{"compound": "indium gallium zinc oxide", "space_group": "P2/m, No. 10", "system": "Ga-site Tc, Ga and Zn ordered in rows, charge +1, spin 3/2, about Cs symmetry, nucleus: Zn with 4 O at 1.96 to 2.02 Å, 3.41 Å from the atom with the most spin, mean of 2 alike", "method": "HSE06", "⁶⁷Zn quadrupolar coupling constant C_Q [MHz]": 9.98, "η_EFG": 0.76, "local spin population from Voronoi analysis [electrons]": 0.006, "site-projected net spin of s character (PAW sphere) [electrons]": 0.003, "site-projected net spin of p character (PAW sphere) [electrons]": 0.003, "d-projected spin magnetization within the atom's PAW sphere [electrons]": 0.002}
{"compound": "C", "space_group": "No. 227", "system": "Zn_{C}, charge 0, spin 1, about C2v symmetry, nucleus: Zn with 4 C at 1.78 to 1.84 Å, part of the defect, 1.84 Å from the atom with the most spin", "method": "PBEsol on HSE06 geometries", "⁶⁷Zn quadrupolar coupling constant C_Q [MHz]": -69.2, "local spin population from Voronoi analysis [electrons]": 0.252}
{"compound": "wurtzite ZnO", "space_group": "P63mc", "system": "interstitial N, charge 0, spin 1/2, about Cs symmetry, nucleus: Zn with 1 N at 1.93 Å and 3 O at 1.96 to 1.97 Å, 1.93 Å from the atom with the most spin", "method": "HSE06", "⁶⁷Zn quadrupolar coupling constant C_Q [MHz]": -11.5, "η_EFG": 0.66, "local spin population from Voronoi analysis [electrons]": 0.004, "site-projected net spin of s character (PAW sphere) [electrons]": -0.006, "site-projected net spin of p character (PAW sphere) [electrons]": -0.005, "d-projected spin magnetization within the atom's PAW sphere [electrons]": 0.011}